Calculated properties

Calculations on Bi<sub>4</sub>GeTe<sub>6</sub>S (P-3m1, No. 164) with DFT-HSE06 (remark: without spin-orbit coupling) yield a calculated energy band gap of 0.76 eV. With DFT-PBEsol, we obtain for Zn<sub>8</sub>Ga<sub>15</sub>ZrO<sub>32</sub> (R-3m, No. 166) a bulk modulus K of 179 GPa. With HSE06+D3, we obtain for RbInTe<sub>2</sub> (I4/mcm, No. 140) a total magnetic moment per atom of 0.00 μ_B/atom. Calculations on O vacancy in Sm3SbO3 (C2/m) with the study of a defect (r2SCAN, against HSE06's band edges) yield an oxygen vacancy formation energy (oxygen-poor limit, E<sub>F</sub> at midgap) of 0.97 eV. With r2SCAN+rVV10, we obtain for a (1 0 -1)-oriented surface of Y<sub>6</sub>GaSe<sub>3</sub>S<sub>2</sub> (C2/m, No. 12) a surface energy per unit area of 0.85 J m⁻². With DFT-r2SCAN, we obtain for LaNd63 (Fm-3m) (remark: 4f moments left out) a total magnetic moment per atom of 0.00 μ_B/atom. Calculations on the C interstitial (C<sub>i</sub>) in Ni<sub>4</sub>B<sub>3</sub> (Pnma, No. 62) with DFT-PBEsol yield a single-atom carbon binding energy in the host of -2.77 eV, a volume occupied by a single inserted C atom of 8.4 Å³ and a difference in total cell magnetic moment (with minus without one interstitial C atom) of 0.00 μ_B. Calculations on Co<sub>2</sub>MnGa (P4/mmm, No. 123) with DFT-r2SCAN yield a ρ of 8.52 g/cm3, an energy relative to the most stable decomposition products of 32 meV atom⁻¹, a cohesion energy of 4.07 eV per atom and a D(E<sub>F</sub>) of 0.44 per eV per atom. Calculations on Sc<sub>4</sub>O<sub>4</sub>S<sub>3</sub> (Amm2, No. 38) with r2SCAN+rVV10 yield a ρ of 3.67 g/cm3, an energy relative to the most stable decomposition products of 48 meV atom⁻¹ and a cohesion energy of 6.43 eV per atom. With DFT (LDA), we obtain for BaZrN2 (P4/nmm) a heat of formation of -1.59 eV per atom. Calculations on MnP-type PdGe with DFT-r2SCAN yield a heat of formation of -0.42 eV per atom. With DD-r2SCANH with spin-orbit coupling, we obtain for LiGa<sub>3</sub>As<sub>2</sub>Te<sub>2</sub> (P-4m2, No. 115) a calculated energy band gap of 1.44 eV. Calculations on TmCoSi<sub>2</sub> (Cmcm, No. 63) with DFT-r2SCAN (remark: 4f moments left out) yield a total magnetic moment per atom of 0.00 μ_B/atom. Calculations on Co<sub>9</sub>Ge<sub>4</sub>B<sub>2</sub> (I-42m, No. 121) with DFT-r2SCAN yield a heat of formation of -0.11 eV per atom. Calculations on Hf<sub>3</sub>Os (Immm, No. 71) with DFT-r2SCAN yield a heat of formation of -0.37 eV per atom. With the study of a defect (r2SCAN, along one configuration coordinate), we obtain for N on O's site in Li8TaNb7O24 (R3) a defect Huang-Rhys factor S of 16.1 and a room-temperature linewidth of the acceptor emission band of 0.671 eV. Calculations on ordered ZnSn<sub>0.5</sub>Ge<sub>0.5</sub>Sb<sub>2</sub> (I-4, No. 82) with DFT-HSE06 yield a heat of formation of -0.09 eV per atom. With DFT-r2SCAN, we obtain for La<sub>2</sub>Pd<sub>2</sub>Al (C2/c, No. 15) a heat of formation of -0.82 eV per atom. Calculations on Al<sub>2</sub>SiS (I-42d, No. 122) with DFT-r2SCAN yield a calculated energy band gap of 1.42 eV. With DFT-HSE06, we obtain for stibnite-type BiSbSe<sub>3</sub> a calculated minimum direct band gap of 1.41 eV and a calculated E<sub>g</sub>^SOC of 0.99 eV. Calculations on a (3 1 0)-oriented surface of ordered MgTe<sub>0.0625</sub>S<sub>0.9375</sub> (I-43m, No. 217) with DFT-r2SCAN yield a surface energy per unit area of 0.95 J m⁻². With DFT-r2SCAN, we obtain for Ti3PdZn2 (Pmmm) a ρ of 6.85 g/cm3, an energy relative to the most stable decomposition products of 26 meV atom⁻¹, a cohesion energy of 3.87 eV per atom and a D(E<sub>F</sub>) of 0.63 per eV per atom. Calculations on the (010) surface of Cs2Zn3GeSb4 (C222) with RPBE (remark: relaxed again to a volume 10% larger than its try's) yield an O adsorption energy (RPBE) of 0.67 eV. Calculations on a (0 1 0)-oriented surface of Zr<sub>3</sub>O<sub>3</sub>N<sub>2</sub> (Cmcm, No. 63) with DFT-r2SCAN yield a surface energy per unit area of 1.19 J m⁻².